NaLiFeCl5 in C2/c, No. 15 | r2SCAN+U+rVV10 shifted to the HSE06 gap | refractive index at long wavelengths 1.78 | electronic permittivity 3.18 | refractive index at 589 nm 1.87 | birefringence at long wavelengths 0.040 | birefringence at 589 nm 0.070 | Abbe number 8.8
Ca7H12At2 in P-6, No. 174 | r2SCAN shifted to the HSE06 gap | refractive index at long wavelengths 2.13 | electronic permittivity 4.52 | refractive index at 589 nm 2.22 | birefringence at long wavelengths 0.027 | birefringence at 589 nm 0.041 | Abbe number 17
Cs2CuBr4 (cesium tetrabromocuprate) in Pnma, No. 62 | r2SCAN+rVV10 shifted to the HSE06 gap | refractive index at long wavelengths 1.82 | electronic permittivity 3.32 | refractive index at 589 nm 1.82 | birefringence at long wavelengths 0.098 | birefringence at 589 nm 0.227 | onset of direct absorption at 1 per μm 1.97 eV
RbNa2SbF6 in R3, No. 146 | r2SCAN shifted to the HSE06 gap | refractive index at long wavelengths 1.53 | electronic permittivity 2.33 | refractive index at 589 nm 1.54 | birefringence at long wavelengths 0.042 | birefringence at 589 nm 0.047 | Abbe number 39